First-principles data

PBEsol on r²SCAN+rVV10 geometries gives a free-standing (110) slab of tetragonal (P42/nmc) Hf0.5Zr0.5O2 with 6 cation layers (indexed with a = 3.6 Å, b = 3.6 Å, c = 5.2 Å, alternating Hf/Zr layers, coverage of 1 HF per 26 Å² surface cell on each side) (remark: not checked against measurements; the bare film is only metastable; it may have no barrier to the lower form; only metastable) an integral adsorption energy per HF, starting from the uncovered film (negative for exothermic uptake) of -2.270 eV.
PBEsol on r²SCAN+rVV10 geometries gives a free-standing (011) slab of polar orthorhombic (Pca21) HfO2 with 4 cation layers (polar direction c, 37 Å² surface cell with 1 F⁻ attached to the positive face and 1 O exchanged for F on the negative face) (remark: not checked against measurements; the bare film is only metastable) a ΔE per added surface charge pair vs. the bare slab (HF consumed, H2O released, ΔE < 0 is favorable) of -4.109 eV.